Formula & System & Method & Closest Cl-Rh approach [Å] & Chlorine solute charge by Bader partitioning [e] & Δδ$_{n}$ (normal expansion, relative to clean GB) [Å] \\
\hline
fcc Rh Σ3(112)[1$\bar{1}$0] symmetric tilt GB with Cl solute & substituting for Rh, 1.41 solute atoms per nm² & r²SCAN & 2.34 & -0.39 & 0.05 \\